First-principles data

Crystal, Space group, System, Method, Remark, Result
LaAgZn2Al, "Imm2, No. 44", -, PBEsol, -, polycrystalline longitudinal sound velocity 4.157 km s⁻¹; aggregate shear-wave velocity VS 1.996 km s⁻¹; Debye temperature (elastic) 246.3 K
HfFe5, "F-43m, No. 216", P = 2.5 GPa, r2SCAN, -, net magnetization 1.95 μB per atom
SrMgPdSnGe, "C2221, No. 20", -, HSE06, -, density of states N(E) averaged over approximately EF ± 0.4 eV 0.331 states/eV per atom; Hill-averaged shear modulus GH 28.47 GPa; Young's modulus (Voigt–Reuss–Hill average) 74.03 GPa; highest phonon frequency at q = 0 for the cell used in the calculation 284.2 cm^-1; VRH Poisson's ratio 0.300; polycrystalline longitudinal sound velocity 4.111 km s⁻¹
Hf3BN2, "Immm, No. 71", -, r2SCAN, without LO-TO splitting, top zone-centre optical mode 677 cm^-1